DFT results

## Hf3CP (Cmcm)
HSE06 results
computed E_gap: 0.00 eV

## ZnCd5Te6 (P31m)
r²SCAN results
computed E_gap: 1.26 eV

## Ir2Ba2BGe2 (C2/m)
HSE06 results
computed E_gap: 0.00 eV

## KCsH2Br4 (I422)
PBEsol results
computed E_gap: 4.37 eV

## BiCdSb (P3m1), (11-20) facet, 12.8 Å thick
LDA results
computed E_gap: 0.00 eV

## TiMgN2 (Pnma)
SCAN results
computed E_gap: 0.96 eV

## FeBeSi (I4mm)
HSE06 results
computed E_gap: 1.50 eV

## Ag3NiHf2 (P4mm)
HSE06 results
computed E_gap: 0.00 eV

## AlZr4C2Sb (P-6m2)
SOGGA results
computed E_gap: 0.00 eV

## NbTa10, (001) slab, thickness ≈ 7 Å, indexed as {510} in the underlying cubic cell, W substituted for the outermost Ta
r²SCAN results
computed E_gap: 0.00 eV

## RhIrW2 (I4/mmm)
r²SCAN results
computed E_gap: 0.00 eV

## GaPdY2 (Fm-3m), (110) facet, 12.4 Å thick
HSE06 results
computed E_gap: 0.00 eV

## As2OSeS (C2/m)
DSH results
computed E_gap: 1.84 eV

## NiNbSi2 (P4/nmm)
HISS results
computed E_gap: 0.00 eV

## NiTiBaAs2, (100) slab, approximately 12 Å thick, with Ta on the outermost Ti sites
HISS results
computed E_gap: 0.00 eV

## Rb2ReBr6 (Fm-3m), (111) surface, 12.1 Å film
HSE06 results
remark: not the ground state
computed E_gap: 2.84 eV